Calculated properties

Formula	Space group	Case	Functional	Remark	Result
the reaction HCHO* → CH2* + O* on Rh(111) precovered with 1.9 acac per nm²	-	1.57 nm² cell, acac: acetylacetonate	r²SCAN+rVV10//rev-vdW-DF2	not checked against measurements; the slab's lower magnetic state isn't used	ΔE of reaction with adsorbates at infinite separation -0.28 eV
(101) surface of α-cristobalite SiO2 with 4.9 Q³ silanols/nm²	-	band of the bend of OH bonded to Si (mixed with the motion of the slab's own bonds; the lower in wavenumber of 2 such; one mode per cell) at the reacting site after the step Mo(CO)6 → Mo(CO)5* + CO, 1.6 nm² per periodic cell	DFT (PBEsol)	not checked against measurements; the product may have lower forms; less sure, as it couples to atoms that were held	out-of-plane IR intensity per cell 36 km/mol
polar orthorhombic (Pca21) Hf0.5Zr0.5O2 with Sc on 12.5% of the cation sites and W on 6.25% of the cation sites	-	stress-free, one quasi-random Hf13Zr13Sc4W2O64 cell, uniform polarization reversal with the polar and spacer layers swapping roles	r2SCAN meta-GGA	not checked against measurements	reaction energy of polarization switching, E_final − E_initial, without dopant rearrangement -4.4 meV per formula unit; P_sp (half the switching charge along c) 46.1 μC/cm2
Pca2_1 HfO2 (001) slab in vacuum (6 cation layers)	-	c as the polar axis, each termination takes up 4 H2O per cell of area 26 Å², terminations named for their as-cleaved polarity	r²SCAN on r²SCAN+rVV10 geometries	not checked against measurements; the film left that phase as it relaxed, and what it became depends on the search; some molecules are loosely bound and turn easily; sensitive to the arrangement of H	vacuum-level shift on going from the negatively to the positively polarised face -1.55 eV
gas-phase protolysis Pt(CH3)CpF2 + HF → PtCpF3 + CH4	-	-	CCSD(T)//ωB97X-D3(BJ)	the same calculation in ωB97M-V missed its lab check on activation energies; its basis overbinds saddles with such heavy atoms, so the barrier is probably too low	enthalpy of activation at 298 K (singlet pathway, from separated reactants) 226.6 kJ mol⁻¹
amorphous oxide with a metal composition of In:Ga:Zn = 2:1:3	-	Zn atom (bonded to 4 O; 3.38 Å from the defect) at an O vacancy (charge 0; the missing O was bonded to 1 Ga and 3 Zn; nearest metals Ga at 1.6 Å, Zn at 1.7 Å, Zn at 1.9 Å, Zn at 2.4 Å and Zn at 3.4 Å)	HSE06 on r²SCAN geometries	such values missed their lab check; a learned potential made the glass	⁶⁷Zn quadrupolar coupling constant C_Q 14.8 MHz
gas-phase abstraction Ru(CH3)Cp(CO)2 + NH2 → Ru(CH2)Cp(CO)2 + NH3	-	-	PBE0-D3(BJ)//ωB97X-D3(BJ)	the same calculation in ωB97M-V missed its lab check on transition metals' reaction enthalpies	enthalpy of reaction at 298 K -32.3 kJ mol⁻¹
Si3H8* → SiH3SiH2SiH2* + H* step on Co/Si-terminated CoSi(100) carrying 2.6 preadsorbed acetylacetonate (acac) ligands per nm²	-	1.56 nm² cell, acac: acetylacetonate	harmonic transition-state theory on RPBE//rev-vdW-DF2	-	log10 of the site-normalized backward rate constant in s⁻¹ at unit coverages, 300 °C 13.1; log10 of the reactive sticking coefficient at 300 °C, neglecting site blocking by the layer -8.5
gaseous LaH(iPr)2	-	name: hydridodiisopropyllanthanum	ωB97X-D3(BJ)	-	zero point energy (ZPE) 5.081 eV
reaction Al(dmap)(CH3)2* → Al(dmap)(CH3)* + CH3* on Al/Cu-terminated θ-CuAl2(101)	-	dmap: 1-dimethylamino-2-propoxide	harmonic transition-state theory on r²SCAN+rVV10//rev-vdW-DF2	the same calculation in rev-vdW-DF2 missed its lab check on barriers; the surface itself rearranges	base-10 logarithm of the forward reaction rate constant in s⁻¹ at 200 °C 5.5; base-10 logarithm of the forward reaction rate constant in s⁻¹ at 300 °C 6.6; base-10 logarithm of the forward reaction rate constant in s⁻¹ at 400 °C 7.3; log10 of the site-normalized backward rate constant in s⁻¹ at unit coverages, 300 °C 1.2; log10 of the reactive sticking probability at 300 °C 0.0
an O vacancy near the interface of SiO2 on Si0.75Ge0.25(110) strained to Si	-	4.3 Å into the amorphous SiO2 from interface 1, at a site bonded to 2 Si, Fermi level at the VBM of Si0.75Ge0.25, against O2 molecules	HSE06 hybrid DFT	one site in one model; not checked against measurements	E_form(q = +2) 8.64 eV; E_form(q = +1) 8.10 eV; E_form(q = 0) 5.43 eV
elimination of the cyclopentadienyl ligand from surface-bound Al(CH3CH(CH2)CH3)2(cyclopentadienyl), leaving Al(CH3CH(CH2)CH3)2* and cyclopentadienyl* on the Al-terminated (100) face of RuAl	-	-	optB88-vdW//rev-vdW-DF2	the same calculation in rev-vdW-DF2 missed its lab check; an adsorbate's ring lies on the surface, and has nearly left its metal; no saddle, and the path may rise further	E_max(proposed path) − E(adsorbed reactant) 0.08 eV
Ruddlesden–Popper (RP) compound Ca5Hf4O13	-	Cmc2_1, fully optimized at zero pressure, axes referred to the Ruddlesden-Popper aristotype, a ≤ b	DFT (PBEsol)	the same calculation in r2SCAN+rVV10 missed its lab check	soft TO mode frequency for E ∥ a 176 cm-1; soft-mode frequency (E ∥ b) 176 cm-1; soft-mode frequency (E ∥ c) 83 cm-1; relative weight of the soft mode in the phonon part of the permittivity (E ∥ a) 0.16; soft-mode fraction of the ionic dielectric constant along b 0.16; soft-mode fraction of the ionic dielectric constant along c 0.12
O4SiZr	I41/amd	La–Y complex (La_Zr–Y_Zr), lowest-energy structure taken separately for each charge	DD-r²SCAN	not checked against measurements	E(0/-) - E_VBM 1.08 eV; dε(0/-1)/dP, referenced to the VBM -8 meV/GPa; d[E_C − ε(0/-1)]/dP 35 meV/GPa
H-decorated V_O near the interface between the (001) face of monoclinic HfO2 and amorphous SiO2	-	1.5 Å from interface 1, on the monoclinic HfO2 side	HSE06 hybrid DFT	one site in one model; the defect moves or rebonds away from this site; the passivant doesn't stay bonded at the defect; its depth differs with its charge; not checked against measurements	binding energy (positive if bound) relative to interstitial H 4.7 Å into the monoclinic HfO2 (Fermi level at the VBM of monoclinic HfO2) 0.13 eV; binding energy (positive if bound) relative to interstitial H 4.7 Å into the monoclinic HfO2 (Fermi level at mid-gap of monoclinic HfO2) 0.13 eV
OZn	-	In–N complex (In_Zn–N_O), charge +1, spin 1/2, about C1 symmetry, nucleus: O with 4 Zn at 1.97 to 1.99 Å, 3.14 Å from the atom with the most spin	HSE06 hybrid DFT	-	spin-up minus spin-down p occupation in the atom's PAW sphere 0.030 electrons
(100) surface of Si0.5Ge0.5 in the 2×1 reconstruction with one Cl at each end of every dimer	-	etch step (*Ge)2(*GeCl)SiCl + Cl2(g) → (*Ge)2SiCl2 + *GeCl2 (Cl2 breaking the Si-Ge dimer bond), central Si with r(Si–Cl) = 2.04 Å and r(Si–Ge) = 2.38, 2.39, 2.46 Å before reaction, scissile bond 2.46 Å, A_cell = 1.22 nm²	rev-vdW-DF2//r²SCAN+rVV10	not checked against measurements; one random arrangement of the alloy	energy of adsorption before reaction (negative = favourable) -0.21 eV; energy change on forming the product from the separated reactants -1.60 eV
hydroxylated bixbyite Y2O3(111), with 3.1 bridging OH per nm²	-	etch step *Y + *OH + HCl(g) + H2O(g) → *Y-Cl + H2O(g) + H2O(g) (HCl turning OH into H2O, with H2O as the proton's relay), 1.94 nm² slab cell	r²SCAN+rVV10	not checked against measurements; a barrierless path may exist; a lower path may exist; the barrier may be largely the molecule's release from another site	activation energy E_a, referenced to the adsorbed state 0.07 eV; TS energy relative to separated reactants -1.02 eV; reverse activation energy from the adsorbed products 1.80 eV; E_a,overall (largest rise from any state to a later one, incl. desorption) 1.72 eV
BeTe	F-43m	in shear on (111) along [11-2], other stresses relaxed	DFT (PBEsol)	the same calculation in r2SCAN missed its lab check; another distortion may set in much earlier	τ_ideal (true shear stress, first peak) 6.27 GPa
Al3Zr	I4/mmm	free-standing 0.96 nm diameter [110] nanowire, D0₂₃-type, 24 atoms per period along the axis, Al18Zr6	r2SCAN meta-GGA	magnetic here, unlike the bulk, perhaps spuriously; functionals differ widely on its moments; another spin state competes	largest atomic moment, m_max 0.41 Bohr magnetons; minimum local magnetic moment (negative if antiparallel to the largest) -0.03 Bohr magnetons; net magnetic moment per 24-atom cell (sum of atomic moments) 0.89 Bohr magnetons
IrSi	Pnma	La on Si's site, rich limits set by the pure elements or spontaneous vacancies, ignoring other compounds	PBEsol on r²SCAN geometries	not checked against measurements; may not be converged with the cell's size	La impurity formation energy in the Ir-rich limit, referenced to bulk La 1.79 eV; La impurity formation energy in the Si-rich limit, referenced to bulk La 3.24 eV
HF2⁻-induced splitting of the Si–N bond of the water-solvated silicon nitride cluster Si(NHSiH3)2(NH2)-NHSiH3	-	3 extra explicit H2O, [etchant] = 1 M, associative pathway	ωB97M-V/C-PCM//B3LYP-D4	this method missed its lab check; in ωB97M-V/SMD it lies below a neighboring minimum, so is no barrier from that side	free energy at 25 °C of the second activated complex (2 hydrogen transfers) relative to the sum of the individual reactant free energies 53.1 kJ mol⁻¹
InP:Al (F-43m, N_Al = 6.1×10²⁰ cm⁻³, 3.12% of In sites)	-	neutral dopant repeated periodically, cell clamped at the dopant-free r2SCAN+rVV10 lattice, SO coupling ignored	TASK on r²SCAN geometries	not checked against measurements	rms electron–defect scattering matrix element of the dopant multiplied by supercell volume Ω, for q = 0.93 Å⁻¹ at 0.90 eV from the conduction band edge 31 eV Å³
2H-Se2W	-	N–N complex (N_Se–N_Se), 2H polytype, at the measured lattice, charge 0, Cs symmetry, local vibrational mode: the 2nd highest of 8, shared by the defect's N and N	RPBE	-	harmonic wavenumber ν̃ 580 cm-1